DFT results

compound, symmetry, case, theory, result
tantalum platinum germanide (TaPtGe), "P4/nmm, No. 129", at 4 GPa, r²SCAN, volumetric change -2.402 %
Cs6OCl4, "R-3c, No. 167", (0001) plane strained biaxially by +2%, HSE06@PBE, calculated Eg^dir 3.268 eV
OsFe5Pt2, Cmmm, -, PBE, E_form 0.00 eV atom⁻¹
SnHfSi2O8, "Pmmm, No. 47", -, MACE-MPA-0 (machine-learned potential), bulk modulus B0 214 GPa